{"formula": "SrHfB2C2", "sg": "P-3m1", "case": "neutral Hf vacancy, 24-atom cell, from the pure elements", "xc": "LAK", "remark": "doubtful: it includes the strain energy of another functional's geometry", "defect formation energy [eV]": 0.8}
{"formula": "HfTi2SiC4", "sg": "P3m1, no. 156", "case": "(11-20) surface, slab thickness = 5.0 Å", "xc": "DFT-PBEsol", "computed band gap [eV]": 0.4}
{"formula": "InPS2Se2", "sg": "C2, no. 5", "xc": "DFT-PBEsol", "minimum atomic pair distance r_min [Å]": 2.054}
{"formula": "Sn2S3", "case": "two-dimensional structure", "xc": "DFT-r2SCAN", "electron affinity [eV]": 4.6}
{"formula": "TiCoCuAl", "sg": "F-43m", "case": "Hf substituting for Ti, 1 in 8", "xc": "DFT-r2SCAN", "a-axis lattice constant [Å]": 5.905, "⟨d⟩ from the doped site to its 8 NNs [Å]": 2.620, "atomic volume change ΔΩ/Ω0 [%]": 1.320}
{"formula": "YTi2Ni9", "sg": "R-3m, no. 166", "xc": "DFT-r2SCAN", "C33 [GPa]": 328.3, "C44 [GPa]": 64.02, "isotropic Poisson ratio (VRH)": 0.320, "longitudinal sound speed in the polycrystalline material [km/s]": 6.057, "polycrystalline shear wave velocity [km/s]": 3.116, "Debye temperature ΘD from the average sound velocity [K]": 446.2}
{"formula": "La3RhIn3Sn2", "sg": "P-62m, no. 189", "case": "(10-10) surface, slab thickness = 6.6 Å", "xc": "r2SCAN+SOC", "remark": "doubtful: it includes the strain energy of another functional's geometry", "γ_surf [J m⁻²]": 0.8}
{"formula": "Hf2CuIn", "sg": "I4/mmm, no. 139", "case": "(100) surface, slab thickness = 4.4 Å", "xc": "DFT-PBEsol", "γ_surf [J m⁻²]": 1.7}
{"formula": "monoclinic Ba2TiO4", "case": "Er_Ti defect, sublattice concentration 1/4", "xc": "DFT-PBEsol", "total spin magnetic moment of the cell [Bohr magnetons]": 4, "largest on-site spin moment [Bohr magnetons]": 3.049}
{"formula": "Li2PbGeSe4", "sg": "I-42m, no. 121", "xc": "DFT-PBEsol", "bulk modulus B0 [GPa]": 39}
{"formula": "Sc2SeS", "sg": "P6_3/mmc, no. 194", "case": "P_Se defect, sublattice concentration 1/8", "xc": "rev-vdW-DF2", "density of states within about 0.4 eV of the Fermi energy [states/eV per atom]": 0.404}
{"formula": "BaPt2CuGa4", "sg": "R-3m, no. 166", "case": "(10-10) surface, slab thickness = 4.9 Å", "xc": "DFT-r2SCAN", "γ_surf [J m⁻²]": 0.8}
{"formula": "Pt3Ni2CuAl6", "sg": "P2/m, no. 10", "case": "Fe_Ni defect, sublattice concentration 1/4", "xc": "SOGGA", "remark": "doubtful: it includes the strain energy of another functional's geometry", "substitution energy [eV]": 0.5}
{"formula": "YbPtGe", "sg": "Pnma, no. 62", "case": "(010) surface, slab thickness = 6.5 Å", "xc": "SCAN+rVV10", "density of states within about 0.2 eV of the Fermi energy [states/eV per atom]": 0.769}
{"formula": "MgCd2Hg2Te5", "sg": "R3m, no. 160", "case": "(11-20) surface, slab thickness = 9.2 Å", "xc": "DFT-HSE06", "computed band gap [eV]": 1.9}
{"formula": "TcCl3", "sg": "C2/m, no. 12", "case": "neutral V_Cl defect (site 2 of 2), 32-atom supercell", "xc": "DFT-HSE06", "remark": "doubtful: a missing or small moment may come from starting with too little spin, or none", "density of states within about 0.4 eV of the Fermi energy [states/eV per atom]": 0.222}
{"formula": "NbVMo3", "sg": "Cmcm, no. 63", "case": "(001) surface, slab thickness = 8.8 Å", "xc": "PET-MAD-S 1.6 (machine-learned potential)", "γ_surf [J m⁻²]": 2.7}
{"formula": "Al4Zr2C5", "sg": "C2/m, no. 12", "case": "In_Al defect (site 1 of 2), sublattice concentration 1/12", "xc": "PET-OMat-S (machine-learned potential)", "substitution energy [eV]": 3.1}
{"formula": "Cs3IrH6", "sg": "Fm-3m, no. 225", "case": "(110) surface, slab thickness = 6.3 Å", "xc": "DFT-HSE06", "z_max − z_min of the slab's atomic positions [Å]": 4.724, "minimum atomic pair distance r_min [Å]": 1.650}
{"formula": "CaYPt2", "sg": "P4/mmm, no. 123", "case": "(110) surface, slab thickness = 7.3 Å", "xc": "DFT-PBEsol", "remark": "doubtful", "density of states within about 0.2 eV of the Fermi energy [states/eV per atom]": 0.574}
{"formula": "SrMg8Zn4", "sg": "I4/mmm, no. 139", "xc": "LAK", "density of states within about 0.4 eV of the Fermi energy [states/eV per atom]": 0.362}
{"formula": "stannite Cu2HgSnSe4", "case": "Ru_Sn defect, sublattice concentration 1/5", "xc": "DFT-HSE06", "remark": "doubtful: it includes the strain energy of another functional's geometry", "substitution energy [eV]": 1.5}
{"formula": "Mg3SnSSe3", "sg": "Cm, no. 8", "xc": "DFT-PBEsol", "average volume per atom [Å³ per atom]": 21}
{"formula": "CsPbInCl6", "sg": "P312", "case": "Sn substituting for In, 16.7% Sn", "xc": "r2SCAN+rVV10", "total spin magnetic moment of the cell [Bohr magnetons]": 1, "largest on-site spin moment [Bohr magnetons]": 0.308}